At the r2SCAN meta-GGA level, In₂AlAs₃ in Imm2 shows a volume of 26 Å³/atom. At the GGA-PBEsol level, V₃Co₆Zn₂Ga in Immm shows an energy of mixing from VCo2Ga and VCo2Zn in the Fm-3m structure of -0.769 meV/atom, a Poisson's ratio (Hill average) of 0.340, a longitudinal speed of sound in a polycrystal of 6.178 km/s, a transverse speed of sound in a polycrystal of 3.041 km/s and an elastic Debye temperature of 452.8 K. According to PET-MAD-S 1.6 (machine-learned potential), HgGa₄P₄Se in R3m has a bulk modulus of 72 GPa. According to rVV10, SnPb₃Cl₄I₄ in P1 (remark: doubtful: it relaxed to a cell whose proportions differ from the given one's by over 8%) has a formation energy of -1.1 eV/atom. According to HSE06 hybrid DFT, GeSi₃C₃Sn in R3m has a calculated band gap of 0.0 eV. According to HSE06 hybrid DFT, InGa₄P₂As₃ in R3m (under biaxial strain of +1.2% in the (0001) plane) has a lowest optical phonon at the zone centre (negative if imaginary) of 44.70 cm⁻¹. At the PET-OMAD-S (machine-learned potential) level, Hf3Al2B4 in R32 (+1.6% uniaxial strain along [1-100]) shows a lowest optical phonon at the zone centre (negative if imaginary) of 107.0 cm⁻¹. According to HSE06 hybrid DFT, Rb₂PdBr₄ in I4/mmm has a calculated band gap of 2.9 eV.